First-principles data

compound; symmetry; system; method; remark; result; experiment
rutile vanadium dioxide; No. 136; Ga_V, 1-in-8 replacement; MGGAC; -; "electronic density of states near the Fermi level (within about 0.4 eV) 0.315 states/eV per atom; spin polarisation near the Fermi level 99.70 %; total magnetic moment per cell 6.005 μB; largest local magnetic moment (spin contribution) 1.316 μB"; -
trigonal Ta4V5WC5; No. 156; -; vdW-DF3-opt2; -; electronic density of states near the Fermi level (within about 0.4 eV) 0.471 states/eV per atom; -
hexagonal PuH3 (plutonium trihydride); No. 194; -; PBEsol; not the ground state; "electronic density of states near the Fermi level (within about 0.4 eV) 1.307 states/eV per atom; spin polarisation near the Fermi level 96.83 %; largest local magnetic moment (spin contribution) 3.947 μB"; -
monoclinic Ta5Sb; No. 10; -; r2SCAN; -; electronic density of states near the Fermi level (within about 0.4 eV) 0.633 states/eV per atom; -
monoclinic MgYAg6; No. 12; neutral V_Ag (next to 8 Ag, 1 Mg and 3 Y), supercell of 32 atoms; PBEsol; -; electronic density of states near the Fermi level (within about 0.4 eV) 0.405 states/eV per atom; -
tetragonal MgHf3Pd4; No. 123; neutral N_i, supercell of 32 atoms; AM05; -; electronic density of states near the Fermi level (within about 0.4 eV) 0.757 states/eV per atom; -
Cr3Si-type Nb3Si; -; Ni_Nb, 1-in-24 replacement; PBEsol; -; electronic density of states near the Fermi level (within about 0.4 eV) 0.889 states/eV per atom; -
tetragonal Pt2Pd9Ag; No. 123; -; r²SCAN+rVV10; -; electronic density of states near the Fermi level (within about 0.4 eV) 1.446 states/eV per atom; -
Ni3In2Se2; R-3m; Pt substituting for Ni, 1 in 12; vdW-DF-cx; -; electronic density of states near the Fermi level (within about 0.4 eV) 0.519 states/eV per atom; -
rhombohedral Pd8AuSn6; No. 148; -; r²SCAN+SOC; -; electronic density of states near the Fermi level (within about 0.4 eV) 0.375 states/eV per atom; -
La2PtPdP2; P-6m2; neutral P vacancy (next to 3 Pt), 24-atom cell; HSE06; -; electronic density of states near the Fermi level (within about 0.4 eV) 0.299 states/eV per atom; -
orthorhombic PtCu3Zn4; No. 51; Ga_Zn (site 2 of 2), 1-in-16 replacement; HSE03; -; electronic density of states near the Fermi level (within about 0.4 eV) 0.249 states/eV per atom; -
rhombohedral Ba2NiCu; No. 160; neutral V_Cu, supercell of 28 atoms; PBEsol; -; electronic density of states near the Fermi level (within about 0.4 eV) 0.839 states/eV per atom; -
hexagonal NbMo3S4Se4; No. 187; neutral S_Se (next to 3 Mo), supercell of 36 atoms; rVV10; -; electronic density of states near the Fermi level (within about 0.4 eV) 0.237 states/eV per atom; -
hexagonal NbAu2; No. 191; Ti_Au, 1-in-18 replacement; HISS; -; "electronic density of states near the Fermi level (within about 0.4 eV) 0.304 states/eV per atom; spin polarisation near the Fermi level 12.01 %; largest local magnetic moment (spin contribution) 1.296 μB"; -
cubic WMo3; No. 223; neutral V_Mo, supercell of 32 atoms; r²SCAN+SOC; -; electronic density of states near the Fermi level (within about 0.4 eV) 0.612 states/eV per atom; -
γ-Nb4N3; -; Ce_Nb (4-fold site), 25% Ce-doped; PBEsol; -; electronic density of states near the Fermi level (within about 0.4 eV) 0.828 states/eV per atom; -
monoclinic Pd5Ag2; No. 15; -; vdW-DF3-opt1; -; electronic density of states near the Fermi level (within about 0.4 eV) 1.355 states/eV per atom; -
trigonal NbVP; No. 157; W_V, 1-in-9 replacement; HSE06; -; electronic density of states near the Fermi level (within about 0.4 eV) 0.343 states/eV per atom; -
monoclinic MgCdHg3O5; No. 8; -; r2SCAN; -; electronic density of states near the Fermi level (within about 0.4 eV) 0.125 states/eV per atom; -
tetragonal V2CoPd; No. 123; Cd_Pd, 1-in-8 replacement; HISS; -; electronic density of states near the Fermi level (within about 0.4 eV) 0.606 states/eV per atom; -
orthorhombic Ta2MoWIr6Co6; No. 44; -; r2SCAN; doubtful: the cells may be in different spin or electronic states, so their differences needn't come from the stated change; "electronic density of states near the Fermi level (within about 0.4 eV) 0.684 states/eV per atom; E_mix (ref. TaWIr3Co3 and TaMoIr3Co3, both Amm2) 23.47 meV per atom"; -
cubic Fe3Ga; No. 223; -; PBEsol; -; "electronic density of states near the Fermi level (within about 0.4 eV) 0.735 states/eV per atom; spin polarisation near the Fermi level -5.18 %; largest local magnetic moment (spin contribution) 2.223 μB"; Fe3Ga (Fm-3m): ordered moment = 2.18 μB (for Fe, 298 K, site D)
trigonal FeCo7Ni2; No. 156; Ru_Co (site 2 of 7), 3.57% Ru-doped; PBEsol; -; "electronic density of states near the Fermi level (within about 0.4 eV) 1.099 states/eV per atom; spin polarisation near the Fermi level -34.59 %; total magnetic moment per cell 56.02 μB; largest local magnetic moment (spin contribution) 2.296 μB"; -